crystal	symmetry	method	remark	formation energy referenced to the F-43m phases of ZnSe and BeSe [meV atom⁻¹]
BeZnSe2	P-4m2	HISS	doubtful: it includes the strain energy of another functional's geometry	31.09